crystal, space group, functional, RPA contraction [%]
Cu2MgSiTeSe3, Cm, derived from our DFT code (r2SCAN) and from the RPA on the volume (on r2SCAN's orbitals), 0.1
Ag3SbS4, I-42m, derived from our DFT code (r2SCAN) and from the RPA on the volume (on r2SCAN's orbitals), 0.7
ZrAg3Te4, Pm, derived from our DFT code (r2SCAN) and from the RPA on the volume (on r2SCAN's orbitals), 3.3
Ag3PS4, Pmn21, derived from our DFT code (r2SCAN) and from the RPA on the volume (on r2SCAN's orbitals), 1.4
monoclinic Ag2Te, -, derived from VASP (r2SCAN) and from the RPA on the volume (on r2SCAN's orbitals), 2.7